formula	system	method	remark	result
AlN	Sc–Si complex (Sc_Al–Si_Al), charge +1, atom: N with 1 Si at 1.75 Å, 2 Al at 1.91 to 1.93 Å and 1 Sc at 2.09 Å, 1.7 Å from the defect	r2SCAN ΔSCF	such values missed their lab check	ΔBE(N 1s) vs. defect-free bulk 0.83 eV; initial-state contribution to the N 1s core-level shift relative to the perfect crystal 0.91 eV; final-state relaxation contribution to the N 1s BE shift from the perfect-lattice value -0.08 eV
α-cristobalite SiO2 (101) with a trimethylsiloxy grafting density of 2.4 nm⁻² and a surface OH density of 2.4 nm⁻²	N atom (in a molecule with no bond to the surface; bonded to 2 C and Zr; one of 4 alike) of intact adsorbed Zr(NMe2)4, 0.61 nm⁻² coverage	r2SCAN ΔSCF on r2SCAN+rVV10 geometries	not checked against measurements; one of several forms of this termination	N 1s CLS (reference: N coordinated to 2 C and 1 Zr in a free Zr(NMe2)4 molecule) -0.81 eV; initial-state term of the N 1s BE shift against N bonded to 2 C and Zr in tetrakis(dimethylamido)zirconium(IV) vapour -0.18 eV; final-state contribution to the N 1s core-level shift vs. N bonded to 2 C and Zr in gas-phase Zr(NMe2)4 -0.63 eV
hydroxylated m-HfO2(-111) surface with terminal OH, bridging OH and H2O coverages of 2.3, 2.3 and 2.3 nm⁻²	N atom (in C6H18N3Zr; bonded to 2 C and Zr, and to Hf of the surface) of the adsorbed product of the step O-H* + Zr(NMe2)4 → O-Zr(NMe2)3* + HNMe2, 0.76 nm⁻² coverage	PBEsol ΔSCF on r2SCAN+rVV10 geometries	not checked against measurements; the product may have lower forms	N 1s CLS (reference: N coordinated to 2 C and 1 Zr in a free Zr(NMe2)4 molecule) 0.20 eV